Calculated properties

bare Si0.5Ge0.5(100), with buckled dimers (p(2×2)), reaction SiCl4 → SiCl3* + Cl*, 1.22 nm² cell, gas at 10 Pa by transition-state theory on r²SCAN+rVV10 (remark: this method missed its lab check on sticking probabilities; a lower path may exist; one random arrangement of the alloy; the saddle covers only part of the step) => Arrhenius activation energy of the reaction from the adsorbed state (250 °C) 0.42 eV, log10 of the prefactor of the reaction from the adsorbed state in s⁻¹ (250 °C) 12.1
bare TiN(100) surface, reaction Ru(tmm)(CO)3 → Ru(tmm)(CO)2* + CO* (Ru(tmm)(CO)3 = tricarbonyl(trimethylenemethane)ruthenium) at a full inhibitor layer of p-toluidine (bound by toluidine → C7H8N* + ½ H2; 5.6 per nm²), 1.78 nm² cell, gas at 10 Pa by transition-state theory on optB88-vdW//r²SCAN+rVV10 (remark: not checked against measurements; a surface atom is drawn up, over an unknown barrier; from a constrained structure, not a true saddle; its electronic state is in doubt; the final products' energy is unknown; with estimated vibrations) => log10 of the net rate per site in s⁻¹, ignoring competing reactions (150 °C) -75.4, log10 of the net rate per site in s⁻¹, ignoring competing reactions (250 °C) -61.5, log10 of the net rate per site in s⁻¹, ignoring competing reactions (350 °C) -51.9
amorphous HfO₂ with a surface F density of 6.7 nm⁻², reaction F* + MoO2Cl2 → MoO2FCl2* (bound by one of its O in the place of that F), 1.19 nm² cell by optB88-vdW//r²SCAN+rVV10 (remark: r2SCAN+rVV10 missed its lab check on barriers; a lower path may exist; one patch of a glass that a learned potential made; the slab has a lower form) => transition-state energy (relative to the separated reactants) -0.19 eV
amorphous TiO₂ surface with 4.1 OH per nm², after Ru(cymene)(chd) adsorption via H transfer from O-H* to chd, giving O-Ru(cymene)(chd·H)*, H2 adsorbed, 1.46 nm² cell by transition-state theory on optB88-vdW//r²SCAN+rVV10 (remark: not checked against measurements; one patch of a glass that a learned potential made) => log10 of the rate constant of molecular desorption in s⁻¹ (150 °C) 12.8, log10 of the rate constant of molecular desorption in s⁻¹ (250 °C) 12.8, log10 of the rate constant of molecular desorption in s⁻¹ (350 °C) 12.9, log10 of the rate constant of molecular desorption in s⁻¹ (450 °C) 12.8
wurtzite CoO(0001) with 5.7 bridging OH per nm² (a model of cobalt's native oxide), reaction [C4H9O3P]H* + Hf(NMe2)4 → [C4H9O3P]Hf(NMe2)3* + HNMe2 (Hf(NMe2)4 = tetrakis(dimethylamido)hafnium) at a full inhibitor layer of butylphosphonic acid (bound by BuPO3H2 → PC4H10O3* + H*; 2.8 per nm²), 1.40 nm² cell by rev-vdW-DF2//r²SCAN+rVV10 (remark: not checked against measurements; a chelated product may be lower; a surface atom is drawn up, over an unknown barrier; this method nearly closes the oxide's gap) => reaction energy (from the separated reactants to the adsorbed products) -2.17 eV, reaction energy (from the separated reactants to the separated products) -1.49 eV
model native oxide of W (amorphous WO₃, 4.1 OH per nm²) bearing O-MoO₂Br* from O-H* + MoO₂Br₂ → O-MoO₂Br* + HBr, reaction MoO2Br* + H2 → (MoO2Br·H2)* (with its H-H bond parted), 1.46 nm² cell by optB88-vdW//r²SCAN+rVV10 (remark: not checked against measurements; a spin crossing wasn't calculated; one patch of a glass that a learned potential made; the path was followed in a higher electronic state) => activation barrier (from the adsorbed state) 1.86 eV, transition-state energy (relative to the separated reactants) 1.72 eV
amorphous MoO3 with 4.1 OH per nm² (a model of molybdenum's native oxide), reaction O-H* + Hf(NMe2)4 → O-Hf(NMe2)3* + HNMe2 (Hf(NMe2)4 = tetrakis(dimethylamido)hafnium) at a full inhibitor layer of 3-hexyne (bound by hexyne + H* → C6H11*; 2.7 per nm²), less one molecule per cell,, 1.46 nm² cell, gas at 10 Pa by transition-state theory on optB88-vdW//r²SCAN+rVV10 (remark: not checked against measurements; a surface atom is drawn up, over an unknown barrier; one patch of a glass that a learned potential made; with estimated vibrations) => Arrhenius activation energy of desorption of the gaseous product (250 °C) 0.64 eV, log10 of the rate constant of desorption of the gaseous product in s⁻¹ (250 °C) 12.6
amorphous Al2O3 with 7.2 OH per nm², reaction [C2H3O2]* + MoO2(acac)2 → acac* + [C2H3O2]MoO2(acac)* (MoO2(acac)2 = bis(acetylacetonato)dioxomolybdenum) at a full inhibitor layer of acetic acid (bound by AcOH + OH* → C2H3O2* + H2O; 5.4 per nm²), 1.11 nm² cell, gas at 10 Pa by transition-state theory on ωB97M-V//r²SCAN+rVV10 (remark: not checked against measurements; a higher saddle may lie on the way; crowded by its periodic images; from a constrained structure, not a true saddle; one patch of a glass that a learned potential made; the reference layer relaxed to a lower form; the slab has a lower form; with estimated vibrations) => log10 of the rate constant of the reaction from the adsorbed state in s⁻¹ (250 °C) -16.4
bare W(110), reaction MoCl5 → MoCl4* + Cl* at a full inhibitor layer of butanal (bound by butanal → C4H7O* + ½ H2; 4.0 per nm²), less one molecule per cell,, 1.48 nm² cell by r²SCAN+rVV10 (remark: other bonds change too; the inhibitors move aside, over an unknown barrier) => reacting Mo-Cl distance at the transition state 3.23 Å, reacting Mo-W distance at the transition state 2.94 Å, reacting Cl-W distance at the transition state 2.45 Å
bare Ru(0001), reaction Ru(tmm)(CO)3 → Ru(tmm)(CO)2* + CO* (Ru(tmm)(CO)3 = tricarbonyl(trimethylenemethane)ruthenium) at a full inhibitor layer of diethyl disulfide (bound by Et2S2 → 2 C2H5S*; 2.5 per nm²), 1.57 nm² cell by optB88-vdW//r²SCAN+rVV10 (remark: not checked against measurements; the inhibitors move aside, over an unknown barrier) => reaction energy (from the separated reactants to the adsorbed products) -0.95 eV
bare NiAl(110) surface, reaction [C4H9S]* + MoCl5 → Cl* + [C4H9S]MoCl4 at a full inhibitor layer of butanethiol (bound by BuSH → C4H9S* + ½ H2; 6.5 per nm²), 0.92 nm² cell, gas at 10 Pa by transition-state theory on r²SCAN+rVV10 (remark: not checked against measurements; an inhibitor lifts off the surface, over an unknown barrier; from a constrained structure, not a true saddle; includes a rearrangement of the surface; the adsorbed precursor is ionized, so this holds only at about one per cell; the separated products may be too high; the top is only an upper limit; the top may be a constrained point on the way into the layer; with estimated vibrations) => log10 of the net rate per site in s⁻¹, ignoring competing reactions (250 °C) -12.5, log10 of the net rate per site in s⁻¹, ignoring competing reactions (400 °C) -9.8, log10 of the net rate per site in s⁻¹, ignoring competing reactions (550 °C) -8.1
clean (111) surface of copper, reaction [C4H9S]* + MoO2Cl2 → Cl* + [C4H9S]MoO2Cl at a full inhibitor layer of butanethiol (bound by BuSH → C4H9S* + ½ H2; 6.1 per nm²), less one molecule per cell,, 1.48 nm² cell, gas at 10 Pa by transition-state theory on r²SCAN+rVV10 (remark: not checked against measurements; with estimated vibrations) => log10 of the prefactor of desorption of the gaseous product in s⁻¹ (400 °C) 19.0, log10 of the rate constant of desorption of the gaseous product in s⁻¹ (400 °C) 8.7
clean c-TaN(100), distorted, tetrakis(dimethylamido)hafnium adsorbed on a full inhibitor layer of ethanol (bound by EtOH → C2H5O* + ½ H2; 7.8 per nm²), less one molecule per cell,, 1.54 nm² cell by r²SCAN+rVV10 (remark: not checked against measurements; its electronic state is in doubt; the ideal slab's distortion is peculiar to this cell) => molecular adsorption energy (negative if bound) -0.67 eV
clean (110) surface of molybdenum, H2 adsorbed on a full inhibitor layer of pyridine (bound by pyridine → C5H4N* + ½ H2; 4.6 per nm²), 1.54 nm² cell by transition-state theory on rev-vdW-DF2//r²SCAN+rVV10 (remark: r2SCAN+rVV10 missed its lab check on layers' densities and losses) => log10 of the rate constant of molecular desorption in s⁻¹ (150 °C) 12.9, log10 of the rate constant of molecular desorption in s⁻¹ (250 °C) 12.8, log10 of the rate constant of molecular desorption in s⁻¹ (350 °C) 12.8, log10 of the rate constant of molecular desorption in s⁻¹ (450 °C) 12.7
bare C54-TiSi2(001), H2O adsorbed on a full inhibitor layer of acetylacetone (enol) (bound by Hacac → C5H7O2* + H*; 2.6 per nm²), 1.57 nm² cell, gas at 10 Pa by transition-state theory on r²SCAN+rVV10 (remark: this method missed its lab check on layers' densities and losses; includes a rearrangement of the surface; the slab has a lower form) => log10 of the equilibrium fractional coverage by the intact molecule, ignoring reactions (250 °C) -7.3
Si(100)-(2×1), with one H on each dimer atom, carrying the product of Mo(MeCp)(CO)2(NO) → Mo(MeCp)(CO)(NO)* + CO, reaction MoH(MeCp)(CO)(NO)* + H2 → MoH2(CO)(NO)* + MeCpH, 1.18 nm² cell, gas at 10 Pa by transition-state theory on ωB97M-V//r²SCAN+rVV10 (remark: not checked against measurements; a lower path may exist; other bonds change too) => log10 of the reverse rate constant in s⁻¹ (250 °C) 12.1
dehydrated amorphous SiO₂ with 1.4 free OH groups per nm² and strained, exposed Si atoms, reaction O-H* + HfCl4 → O-HfCl3* + HCl, 1.45 nm² cell, gas at 10 Pa by transition-state theory on ωB97M-V//r²SCAN+rVV10 (remark: r2SCAN+rVV10 missed its lab check on sticking probabilities; a lower path may exist; one patch of a glass that a learned potential made; the slab has a lower form; with estimated vibrations) => log10 of the net rate per site in s⁻¹, ignoring competing reactions (150 °C) 1.3, log10 of the net rate per site in s⁻¹, ignoring competing reactions (250 °C) 2.0, log10 of the net rate per site in s⁻¹, ignoring competing reactions (350 °C) 1.6, log10 of the net rate per site in s⁻¹, ignoring competing reactions (450 °C) 1.4
hydroxylated wurtzite ZnO(0001), with 5.6 bridging OH per nm², tetrakis(ethylmethylamido)hafnium adsorbed, 1.08 nm² cell, gas at 10 Pa by transition-state theory on rev-vdW-DF2//r²SCAN+rVV10 (remark: not checked against measurements; includes a rearrangement of the surface; the polar slab has an unscreened field) => log10 of the equilibrium fractional coverage by the intact molecule, ignoring reactions (250 °C) 0.0
bare Pt(111), reaction MoCl5 → MoCl4* + Cl* at a full inhibitor layer of butylphosphonic acid (bound by BuPO3H2 → PC4H10O3* + ½ H2; 4.8 per nm²), less one molecule per cell,, 1.67 nm² cell, gas at 10 Pa by transition-state theory on rev-vdW-DF2//r²SCAN+rVV10 (remark: not checked against measurements; the product can fall back, so it assumes a further step that takes 1 s; the reference layer relaxed to a lower form; with estimated vibrations) => log10 of the net rate per site in s⁻¹, ignoring competing reactions (250 °C) -0.4, log10 of the net rate per site in s⁻¹, ignoring competing reactions (400 °C) -3.3, log10 of the net rate per site in s⁻¹, ignoring competing reactions (550 °C) -5.2
amorphous Ta2O5 with 4.7 OH per nm², carrying the product of O-H* + Ru(dmpd)2 → O-Ru(dmpd)* + Hdmpd, reaction Ru(dmpd)* + H2 → RuH(dmpd)* + H* (with that H on an atom that held the fragment), 1.27 nm² cell, gas at 10 Pa by transition-state theory on optB88-vdW//r²SCAN+rVV10 (remark: not checked against measurements; a lower path may exist; an unconfirmed saddle; one patch of a glass that a learned potential made; the adsorbed and transition states count from slightly different forms of the surface; the precursor's own reaction is doubtful; the product can fall back, so it assumes a further step that takes 1 s; the slab has a lower form; with estimated vibrations) => log10 of the net rate per site in s⁻¹, ignoring competing reactions (150 °C) -20.4, log10 of the net rate per site in s⁻¹, ignoring competing reactions (250 °C) -18.5, log10 of the net rate per site in s⁻¹, ignoring competing reactions (350 °C) -17.1, log10 of the net rate per site in s⁻¹, ignoring competing reactions (450 °C) -16.1
bare Co(0001), reaction [C4H9S]* + MoCl5 → Cl* + [C4H9S]MoCl4 at a full inhibitor layer of butanethiol (bound by BuSH → C4H9S* + ½ H2; 6.1 per nm²), 1.47 nm² cell, gas at 10 Pa by transition-state theory on r²SCAN+rVV10 (remark: not checked against measurements; a higher saddle may lie on the way; an inhibitor lifts off the surface, over an unknown barrier; from a constrained structure, not a true saddle; includes a rearrangement of the surface; the adsorbed precursor is ionized, so this holds only at about one per cell; the separated products may be too high; the top may be a constrained point on the way into the layer; with estimated vibrations) => log10 of the net rate per site in s⁻¹, ignoring competing reactions (250 °C) -10.8, log10 of the net rate per site in s⁻¹, ignoring competing reactions (400 °C) -8.6, log10 of the net rate per site in s⁻¹, ignoring competing reactions (550 °C) -7.2
amorphous Si2N2O with 1.7 NH2, 3.4 OH and 3.4 NH per nm², reaction Ru(PhEt)(Et-chd) → Ru(PhEt)* + Et-chd (Ru(PhEt)(Et-chd) = (1-ethyl-1,4-cyclohexadiene)(ethylbenzene)ruthenium), 1.18 nm² cell by HSE06-D3(BJ)//r²SCAN+rVV10 (remark: not checked against measurements; its edge-sharing tetrahedra may be unusually reactive; one patch of a glass that a learned potential made; the slab has a lower form) => reaction energy (from the separated reactants to the separated products) 1.57 eV